First-principles data

- tetragonal CuYOTe (space group P4/nmm, #129): HSE06 calculated min. direct gap 2.67 eV, calculated Eg^SOC 1.91 eV, calculated minimum direct band gap with spin-orbit coupling 2.45 eV